First-principles data

Formula, Space group, System, Functional, Result
HfSnO4, P-4m2, -, r2SCAN, enthalpy of formation -2.80 eV/atom
C6H4BCl3N2Se, C2/m, at 3 GPa, LDA, computed bandgap 1.33 eV